Simulation summary

* HfZrO4 in Pc, Mn on Hf's site, net spin 4 μB at charge -1 and 5 μB at charge -2: HSE06 (remark: from an extrapolated curve; such barriers missed their lab check, and real ones can be far lower) classical barrier to electron trapping by the defect in charge state -1, from configuration-coordinate curves 0.33 eV
* B/P co-doped amorphous silica (3 B and 2 P per 14 Si, Si28B6P4O75 supercell), reaction P=O + NH3 → P(NH2)-OH of one molecule with one P=O bond, for one 1.45 Å bond taken as typical, with the attacked P fourfold coordinated by O at 1.45, 1.57, 1.57 and 1.60 Å and the doubly bonded O 1-fold coordinated by P: r²SCAN+rVV10 (remark: not checked against measurements; the glass is a bond-switching model; other bonds change too) relative energy ΔE of the reactant complex (free gas + empty glass = 0) 0.25 eV
* gas-phase reaction SiH3(nPr) → SiH2 + C3H8: ωB97M-V//PBE0-D3(BJ) (remark: this method missed its lab check) one-step activation enthalpy at 298 K 292.9 kJ/mol, single-step barrier height in Gibbs free energy at 298 K and 1 bar 290 kJ/mol, single-step barrier height in Gibbs free energy at 500 K and 1 bar 289 kJ/mol, single-step barrier height in Gibbs free energy at 700 K and 1 bar 288 kJ/mol
* freestanding (001)-oriented ZrO2 thin film 8 cation layers thick, cut from the ferroelectric orthorhombic Pca2_1 phase, polar axis: c, cell area: 27 Å², H2O uptake: 2 per face per cell, face labels: as-cut polarization: r²SCAN on r²SCAN+rVV10 geometries (remark: not checked against measurements; the film left that phase as it relaxed, and what it became depends on the search) slab energy in excess of the bulk crystal and free H2O at 0 K, divided by the total area of both surfaces -0.165 J/m^2, energy with respect to the bulk monoclinic (P21/c) phase and isolated H2O at 0 K 15.6 meV per cation
* bare Rh(111), C atom (bonded to 2 H and O, and to Rh of the surface) of intact adsorbed HCHO, coverage 1.01 per nm²: r²SCAN ΔSCF on r²SCAN+rVV10 geometries C 1s XPS peak position on a Fermi-referenced binding-energy scale calibrated with one measured line 284.33 eV
* wurtzite GaN with Sc on 16.7% of the cation sites, (0001) film at +1% biaxial strain, one quasi-random Ga40Sc8N48 cell, lowest unconstrained path found for polarization reversal in 48 formula units: r²SCAN (remark: not checked against measurements) switching barrier E_b 94.0 meV per formula unit
* near-interfacial V_O defect containing 2 added H atoms, m-HfO2(001) on a-SiO2, interface 2, 0.5 Å deep in the monoclinic HfO2: TASK (remark: one site in one model; a nearby site is lower; a lower state of another sort isn't counted; includes a wider rearrangement of the stack; the same calculation in HSE06 missed its lab check) (+2/0) charge transition level above the VBM of monoclinic HfO2 2.22 eV
* low-density amorphous InGaZnO4 (5.24 g/cm³), In atom (neighbours O at 2.10, 2.15, 2.20 and 2.32 Å; nearest metal Zn at 3.15 Å; 2.25 Å from the defect) with the most spin in its sphere at an O vacancy holding one H (charge 0; as H on metal; the missing O was bonded to 1 In, 1 Ga and 1 Zn; nearest metals Zn at 2.1 Å, Ga at 2.2 Å, In at 2.3 Å, Zn at 2.8 Å and In at 3.0 Å): HSE06 on r²SCAN geometries (remark: not checked against measurements; a learned potential made the glass; this method's Ga and In couplings were 30 to 70% too small in two measured radicals; the isotropic part lacks core polarization; this form is never the stable one in HSE06) isotropic ¹¹⁵In HFCC 6957 MHz, principal value of A(¹¹⁵In) with the smallest magnitude 6867 MHz, principal hyperfine parameter A_ii of ¹¹⁵In (second largest in magnitude) 6877 MHz, ¹¹⁵In HFCC (largest-magnitude principal component) 7126 MHz
* [ZrF(OH)4(H2O)]⁻(aq), geometry: octahedral, multiplicity: 1: B3LYP-D4/C-PCM with 12 explicit outer waters ⟨d(Zr–F)⟩ 2.060 Å, average Zr–O distance to the hydroxo ligands 2.080 Å, mean bond length ⟨Zr–O_w⟩ 2.314 Å, no. of H-bonds donated to outer H₂O 5, n_HB accepted from outer-shell waters 7
* rs-Al0.75Sc0.25N doped with 8.33 cation% Hf and 8.33 anion% C, fully relaxed, single Al32Sc12Hf4C4N44 SQS: r²SCAN+rVV10 average Bader charge of Al 2.52 e, average Bader charge of Sc 1.88 e, average Bader charge of Hf 2.30 e, average Bader charge of N -2.31 e, average Bader charge of C -2.60 e
* the gas-phase dissociation Pt(CO)2(OH2)⁻ (in loosely held pieces) → Pt(CO)(OH2)⁻ + CO: ωB97M-V//ωB97X-D3(BJ) (remark: not checked against measurements) 0 K dissociation energy 1.63 eV
* ZnO (wurtzite), Mg content 8.33% of cation sites, zero external stress, random alloy modelled by one Zn44Mg4O48 SQS, no domain walls: LDA (remark: not checked against measurements) piezoelectric modulus e33 1.34 C/m², piezoelectric modulus e31 -0.68 C/m², piezoelectric modulus e15 -0.52 C/m², e31,eff of a substrate-clamped thin film -1.39 C/m²
* amorphous HfO2 with 6.7 OH per nm², reaction [C4H9S]* + Ru(EtCp)2 → EtCp* + [C4H9S]Ru(EtCp) (Ru(EtCp)2 = bis(ethylcyclopentadienyl)ruthenium) at a full inhibitor layer of butanethiol (bound by BuSH + OH* → C4H9S* + H2O; 3.3 per nm²), less one molecule per cell,, 1.19 nm² cell, gas at 10 Pa: transition-state theory on HSE06-D3(BJ)//r²SCAN+rVV10 (remark: not checked against measurements; a lower path may exist; from a constrained structure, not a true saddle; one patch of a glass that a learned potential made; the constraint may raise the top; the true top may be higher; with estimated vibrations) log10(k/s⁻¹) from the adsorbed state at 250 °C -26.5
* isolated H⁰–Ti⁰ atom pair, lowest-energy electronic solution found, interaction potential in units of the bare nucleus–nucleus Coulomb energy: scalar-relativistic r²SCAN (remark: not checked against measurements; r2SCAN's free Ti atom has a configuration that isn't the lowest in CCSD(T)) Coulomb screening function at an internuclear distance of 0.8 Å 0.0359, Coulomb screening function at an internuclear distance of 0.9 Å 0.0243, Coulomb screening function at an internuclear distance of 1 Å 0.0149, Coulomb screening function at an internuclear distance of 1.1 Å 0.00732, Coulomb screening function at an internuclear distance of 1.2 Å 0.00115, Coulomb screening function at an internuclear distance of 1.3 Å -0.00376
* H_i defect in amorphous In-Ga-Zn oxide, cation ratio In:Ga:Zn = 3:2:1, model 6 (174 atoms/cell): DD-PBE0 + transition-state theory with r²SCAN prefactors (remark: a learned potential made the glass; the activation energy is too high, to judge by measurements) defect diffusivity at 100 °C in charge state +1, as log10(D in cm²/s) -18.3, defect diffusivity at 200 °C in charge state +1, as log10(D in cm²/s) -14.7, defect diffusivity at 300 °C in charge state +1, as log10(D in cm²/s) -12.4, defect diffusivity at 400 °C in charge state +1, as log10(D in cm²/s) -10.7
* decomposition of adsorbed CH2NH to adsorbed CH2 and adsorbed NH on the Ni(111) surface: optB88-vdW//rev-vdW-DF2 (remark: the same calculation in rev-vdW-DF2 missed its lab check) activation barrier relative to the adsorbed reactant 0.81 eV, apparent activation barrier, referenced to the gas-phase reactant -0.43 eV
* gas-phase dissociative electron attachment e⁻ + HfCl3(OSiMe3) → HfCl3 + OSiMe3⁻: r²SCAN-D4//ωB97X-D3(BJ) (remark: not checked against measurements) thermochemical threshold at 0 K 3.25 eV
* AlN (wurtzite), Yb content 8.33% of cation sites, fully relaxed, single Al44Yb4N48 SQS: r²SCAN+rVV10 (remark: this method missed its lab check) high-frequency dielectric constant perpendicular to the c axis 4.41, ion-clamped dielectric constant parallel to c 4.60
* VNbP in Pnma, #62, r2SCAN-optimized geometry with lattice parameters b < a < c: LAK average carrier speed at the Fermi level 4.27 ×10⁵ m/s
* amorphous SiO2 (4.1 OH/nm²), etch step (*O)3SiF + HF(g) + H2O(g) → (*O)2SiF2 + *OH + H2O(g) (HF breaking the Si-O back bond, with H2O as the proton's relay), bonded neighbors of one Si in the initial state: F (1.59 Å), O (1.60 Å), O (1.62 Å), O (1.63 Å), lateral cell area 1.45 nm²: transition-state theory on HSE06-D3(BJ)//r²SCAN+rVV10 (remark: r2SCAN+rVV10 missed its lab check on barriers; a higher saddle may lie on the way; one patch of a glass that a learned potential made; one site of one small amorphous model; the reference surface relaxed to a lower form; the surface is metastable, as it has a lower form) log10 of the first-order rate constant in s⁻¹ for reaction of the adsorbed reactant at 25 °C -0.9, log10 of the first-order rate constant in s⁻¹ for reaction of the adsorbed reactant at 250 °C 4.3, log10 of the first-order rate constant in s⁻¹ for reaction of the adsorbed reactant at 600 °C 7.1
* wurtzite aluminum nitride in P6_3mc, #186, interstitial helium diffusion, path: the lowest for long-range travel along one line, charge 0: r²SCAN (remark: not checked against measurements) E_m(ΔV/V_0 = -1.5%, hydrostatic strain) 1.798 eV, E_m(ΔV/V_0 = +1.5%, hydrostatic strain) 1.721 eV, migration barrier E_m (ε_biaxial = -2%, (001) plane) 2.038 eV, migration barrier E_m (ε_biaxial = +2%, (001) plane) 1.508 eV, activation energy for migration with uniaxial stress along [100] giving -1% strain 1.805 eV, activation energy for migration with uniaxial stress along [100] giving +1% strain 1.710 eV
* one Ni atom on free-standing monolayer 1H-MoTe2 with one Mo vacancy: HSE06+rVV10 on r²SCAN+rVV10 geometries (remark: not checked against measurements; a trap on the path costs more to leave; assumes that the spin changes freely) energy barrier for passing through the monolayer from the landing site 0.05 eV
* cubic indium(III) oxide, V_O-V_O complex, charge +2, atom: In with 4 O at 2.22 to 2.29 Å, 2.0 Å from the defect: HSE06 ΔSCF on r²SCAN geometries (remark: such values missed their lab check, which had only other elements) ΔE_B(In 3d) relative to the same site in the perfect lattice 0.34 eV, In 3d core-level shift with respect to the site-averaged pristine bulk value 0.35 eV
* Ti_In + H near the interface of amorphous HfO2 on amorphous In2O3, within non-crystalline In2O3, 3.0 Å from interface no. 1: r²SCAN (remark: one site in one model; not checked against measurements) E_reaction (passivation, H2 reservoir) at E_F = E_midgap of amorphous In2O3, negative for exothermic -2.05 eV
* H-covered 4H-SiC(11-20), reaction H* → H(g) (desorption of a radical) at a surface Si atom, periodic surface cell, 1.07 nm²: HSE06-D3(BJ)//r²SCAN+rVV10 (remark: not checked against measurements) energy cost of desorption 3.94 eV
* the reaction Al(N(CH3)2)(EtCp)* → Al(N(CH3)2)* + (EtCp)* on Al-terminated RuAl(100): RPBE//rev-vdW-DF2 (remark: this method puts whole depositions too far uphill) ΔE_rxn (species adsorbed separately) 0.05 eV
* SiH2N(C(CH3)(NCH(CH3)2))(CH(CH3)2) on Co(0001): r²SCAN+rVV10//rev-vdW-DF2 (remark: the same calculation in rev-vdW-DF2 missed its lab check) reaction energy of formation from gaseous CH4, NH3, SiH4 and H2 4.84 eV
* the reaction Al(CH3)Cl* → AlCl* + CH3* on Al-terminated θ-CuAl2(001): r²SCAN+rVV10//rev-vdW-DF2 (remark: this method puts whole depositions too far uphill) ΔE_rxn (species adsorbed separately) 0.44 eV
* Mo3S3Br in R-3, #148, r2SCAN-relaxed structure: r²SCAN + Boltzmann transport with a constant relaxation time (remark: this method missed its lab check on Hall coefficients for a constant mean free path; a component's sign depends on the scattering that is assumed) 295 K ordinary Hall coeff. (low field, B along a, − for electrons, + for holes) 4.47 ×10⁻¹⁰ m³/C, low-field ordinary R_H (295 K, H ∥ c) 2.51 ×10⁻¹⁰ m³/C, directionally averaged low-field Hall coefficient R_0 at T = 295 K 3.82 ×10⁻¹⁰ m³/C
* Zr(NEtMe)4 adsorbed on bare Pt(111), coverage 0.60 per nm², intact: r²SCAN+rVV10 adsorbate net charge from Bader analysis 0.72 e, ΔΦ_ads -1.60 eV
* gas-phase ion-pair formation e⁻ + tBuF → CH3CFCH3⁺ + CH3⁻ + e⁻, parent molecule: tert-butyl fluoride: r²SCAN-D4//ωB97X-D3(BJ) (remark: not checked against measurements) thermochemical threshold at 0 K 10.67 eV
* amorphous indium gallium oxide with an atomic In:Ga ratio of 1:5, hydroxyl's O at interstitial H (charge -1; with two electrons trapped on metals): r²SCAN (remark: such values missed their lab check; a learned potential made the glass; some sites include a lasting rearrangement of the glass; most sites are probably less stable than at charge +1) mean abs(C_Q) of ¹⁷O over 8 sites 5.75 MHz, min abs(C_Q) of ¹⁷O over 8 sites 3.97 MHz, ¹⁷O C_Q magnitude (max of 8 sites) 6.84 MHz, standard deviation (1σ) of the magnitude of the ¹⁷O quadrupolar coupling constant C_Q over 8 sites 0.97 MHz